monoclinic Sb2SSeTe [C2/m, monoclinic], 2D sheet, 2 layers by DFT-LDA → computed smallest direct gap 0.235 eV
Sn<sub>6</sub>Te<sub>2</sub>Se<sub>3</sub> [C2] by r²SCAN → mean distance from Se to its 6 nearest neighbours 3.045 Å, mean distance from Te to its 6 nearest neighbours 3.136 Å
LaLu<sub>2</sub>AlO<sub>6</sub> [Pmn2<sub>1</sub>] by r²SCAN → electron effective mass 0.47 m_e
(100)-oriented orthorhombic V<sub>2</sub>O<sub>5</sub> surface [Pmmn], 8.8 Å film by GGA-PBEsol → surface energy 0.7 J/m2
(110)-oriented VPd<sub>2</sub>Cu surface [P4/mmm], 3.8 Å film by r²SCAN → density of states within about 0.2 eV of the Fermi level 0.663 states/eV per atom, spin polarisation near the Fermi level 44.99 %, largest spin moment on one atom 2.153 μB
Zr<sub>5</sub>RuCo<sub>4</sub> [P4/mmm] by r2SCAN+rVV10 → magnetic moment 0.4 μB/atom
modified spinel Zn<sub>2</sub>SiO<sub>4</sub>, zinc-site silver (site 2 of 3), 1 in 8 by r2SCAN+rVV10 → net spin moment of the cell 1 μB, largest spin moment on one atom 0.468 μB
δ′-Ti<sub>2</sub>N, titanium-site lanthanum, 1 in 20 by r2SCAN+SOC → density of states within about 0.4 eV of the Fermi level 0.539 states/eV per atom
InSe, sheet by GGA-PBEsol → ionization potential 6.0 eV
BaSi2 [P6/mmm] by r²SCAN → density of states within about 0.4 eV of the Fermi level 0.517 states/eV per atom
W<sub>3</sub>MoS<sub>7</sub>Se [Pm], atomically thin sheet, 1 layer by DFT-LDA (remark: doubtful) → electron affinity 4.1 eV
Ta<sub>6</sub>Nb<sub>2</sub>CN<sub>3</sub> [P2/m], neutral vacancy on the nitrogen sublattice (site 1 of 3), 24-atom cell, from the pure elements by r²SCAN → formation energy 2.9 eV